DFT results

Formula & Symmetry & System & Method & Remark & Result \\
\hline
MgZnS2 & Pnma & (001) surface, 20.6 Å film & hybrid DFT (HSE06) & - & computed lowest direct bandgap 3.274 eV \\
MnRh$_{5}$In$_{4}$ & P4/mmm, No. 123 & (101) slab, 9.3 Å thick film & DFT-PBEsol & - & surface energy σ 2.1 J m-2 \\
HfTaSe & P4/nmm & - & rVV10 & - & bulk modulus K 71 GPa \\
Pd$_{8}$Cu & I4/mmm, No. 139 & (110) slab, 5.8 Å thick film & hybrid DFT (HSE06) & doubtful: it includes the strain energy of another functional's geometry & surface energy σ 1.5 J m-2 \\